Computed values

At the PET-MAD-S 1.6 (machine-learned potential) level, BaAlPb (P-6m2) shows an elastic stiffness coefficient c44 of 24.36 GPa, a Voigt-Reuss-Hill Poisson ratio ν_VRH of 0.225, a polycrystalline longitudinal sound velocity of 3.353 km/s, a transverse elastic wave velocity in the polycrystal of 1.998 km/s and a Debye temperature (elastic) of 203.7 K.
At the vdW-DF2 level, fcc Ru shows an elastic stiffness coefficient c44 of 192.8 GPa, a Voigt-Reuss-Hill Poisson ratio ν_VRH of 0.248, a polycrystalline longitudinal sound velocity of 6.290 km/s, a transverse elastic wave velocity in the polycrystal of 3.640 km/s and a Debye temperature (elastic) of 487.6 K. In the lab, Ru (hcp, P63/mmc) shows a Poisson's ratio of 0.25 (298 K, annealed), a longitudinal speed of sound of 6534 m/s and a transverse speed of sound of 3.74 km/s. In the lab, Ru (hexagonal, P63/mmc) shows a Debye temperature of 600 K.
At the SevenNet-0 (machine-learned potential) level, Ba3CdSb2O9 (P-3m1) shows an elastic stiffness coefficient c44 of 54.47 GPa, a Voigt-Reuss-Hill Poisson ratio ν_VRH of 0.275, a polycrystalline longitudinal sound velocity of 5.338 km/s, a transverse elastic wave velocity in the polycrystal of 2.972 km/s and a Debye temperature (elastic) of 399.2 K.
At the SCAN level, Au3Mg (Pm-3m) shows an elastic stiffness coefficient c44 of 28.12 GPa, a Voigt-Reuss-Hill Poisson ratio ν_VRH of 0.419, a polycrystalline longitudinal sound velocity of 3.309 km/s, a transverse elastic wave velocity in the polycrystal of 1.232 km/s and a Debye temperature (elastic) of 162.8 K.
According to PET-OMat-S (machine-learned potential), Ni2FeMo (P4/mmm) has an elastic stiffness coefficient c44 of 132.6 GPa, a Voigt-Reuss-Hill Poisson ratio ν_VRH of 0.306, a polycrystalline longitudinal sound velocity of 5.965 km/s, a transverse elastic wave velocity in the polycrystal of 3.151 km/s and a Debye temperature (elastic) of 455.1 K.
At the MACE-MPA-0 (machine-learned potential) level, ordered ZnSe0.5Te0.5 (P-6m2) shows an elastic stiffness coefficient c44 of 4.16 GPa, a Voigt-Reuss-Hill Poisson ratio ν_VRH of 0.434, a polycrystalline longitudinal sound velocity of 3.374 km/s, a transverse elastic wave velocity in the polycrystal of 1.153 km/s and a Debye temperature (elastic) of 139.9 K.
According to PET-OMAD-S (machine-learned potential), TaMoN2 (P3m1) has an elastic stiffness coefficient c44 of 36.86 GPa.
At the PW91 level, fcc Sn shows an elastic stiffness coefficient c44 of 14.71 GPa.
At the r2SCAN level, 3R-CuInO2 shows an elastic stiffness coefficient c44 of 18.90 GPa, a Voigt-Reuss-Hill Poisson ratio ν_VRH of 0.371, a polycrystalline longitudinal sound velocity of 5.502 km/s, a transverse elastic wave velocity in the polycrystal of 2.492 km/s and a Debye temperature (elastic) of 349.9 K.
According to LDA, Ni2NCl (P-4m2) has an elastic stiffness coefficient c44 of -1.15 GPa.
At the PET-MAD-S 1.6 (machine-learned potential) level, HfZrTiN3 (P3m1) shows an elastic stiffness coefficient c44 of 177.2 GPa, a Voigt-Reuss-Hill Poisson ratio ν_VRH of 0.238, a polycrystalline longitudinal sound velocity of 6.761 km/s, a transverse elastic wave velocity in the polycrystal of 3.964 km/s and a Debye temperature (elastic) of 585.9 K.
According to PBE+D3(BJ), ordered InTe0.5Se0.5 (R3m) has an elastic stiffness coefficient c44 of 11.22 GPa.
According to MACE-MPA-0 (machine-learned potential), ordered Zn0.5Hg0.5S0.5Se0.5 (R3m) has an elastic stiffness coefficient c44 of 16.06 GPa, a Voigt-Reuss-Hill Poisson ratio ν_VRH of 0.337, a polycrystalline longitudinal sound velocity of 3.555 km/s, a transverse elastic wave velocity in the polycrystal of 1.762 km/s and a Debye temperature (elastic) of 200.5 K.
At the PET-OMAD-S+D3(BJ) (machine-learned potential) level, CaMgNH (I4_1md) shows an elastic stiffness coefficient c44 of 48.70 GPa, a Voigt-Reuss-Hill Poisson ratio ν_VRH of 0.182, a polycrystalline longitudinal sound velocity of 7.449 km/s, a transverse elastic wave velocity in the polycrystal of 4.643 km/s and a Debye temperature (elastic) of 655.1 K.
At the MACE-MPA-0 (machine-learned potential) level, Ag3IBr2 (P-3m1) shows an elastic stiffness coefficient c44 of 8.59 GPa.
According to MACE-MPA-0 (machine-learned potential), MnFeCo6 (P4/mmm) has an elastic stiffness coefficient c44 of 112.5 GPa.